Calculated properties

compound	case	functional	remark	change in E_ads with respect to the pristine surface (positive = less strongly bound) [eV]
Ru(cyclo[CCHCHCHCH]) adsorbed on Ru(0001) precovered with 3.9 N per nm²	cell cross-section 1.02 nm^2	RPBE//rev-vdW-DF2	the same calculation in rev-vdW-DF2 missed its lab check on clean surfaces; the layer rearranges into a higher form than its reference, and a lower one may exist; the search may have missed a lower arrangement of the layer; it binds differently on the clean surface	0.31
MoCl4 adsorbed on the Mo(110) surface precovered with 3.6 × 10^14 C2H5/cm²	cell cross-section 1.12 nm^2	r2SCAN+rVV10//rev-vdW-DF2	the same calculation in rev-vdW-DF2 missed its lab check on clean surfaces; it may split as it lands; an adsorbed state may be short-lived	1.10